First-principles data

WF6 adsorbed at the bare (100) facet of TiN (molecular adsorbate, areal density 0.86 nm⁻²) was studied in r²SCAN+rVV10, where its shortest bond from adsorbate F to surface Ti equals 2.03 angstrom, its shortest bond from adsorbate W to surface N equals 2.06 angstrom and its maximum change in W–F bond length upon adsorption equals 0.237 angstrom. HF adsorbed on bare C54-TiSi2(001) (coverage 0.64 per nm², intact) was studied in rev-vdW-DF2 (remark: the thin slab distorts; the surface is metastable, as it has a lower form), where its shortest bond from adsorbate F to surface Ti equals 2.22 angstrom.